r2SCAN meta-GGA gives Bi₂InTe₃SeCl (space group #8) (remark: doubtful: the cell and its end members may not have kept one structure) a ΔE_mix vs. C2/m Bi₂InSe₄Cl and C2/m Bi₂InTe₄Cl of 2.490 meV/atom.

DFT (PBEsol) predicts that Bi₂InTe₂Se₂Cl (space group #8) (remark: doubtful: the cell and its end members may not have kept one structure) has a ΔE_mix vs. C2/m Bi₂InSe₄Cl and C2/m Bi₂InTe₄Cl of 17.81 meV/atom.